First-principles data

When the reaction SiCl4(g) → SiCl3* + Cl* (dissociative adsorption) at the two atoms of the upper terrace's last dimer (bare Si and bare Si) on Si(001)-(2×1):H surface with SB steps of the rebonded type, bare only at the reaction site (4.73 nm² cell) is calculated with r2SCAN+rVV10, the TS distance between the two Si atoms that become bonded is 2.95 angstrom, the R(Cl-Si) in the transition-state geometry, new bond is 3.76 angstrom, the TS bond length of the Si–Cl bond that is cleaved is 2.07 angstrom and the lower bound on ν‡ (imaginary mode, absolute value) is 129 cm^-1.